DFT results

PET-OMAD-S (machine-learned potential) gives monoclinic Mo2VS3Se3 (Cm, #8) (remark: doubtful: it includes the strain energy of another functional's geometry) a formation enthalpy of -0.9 eV per atom.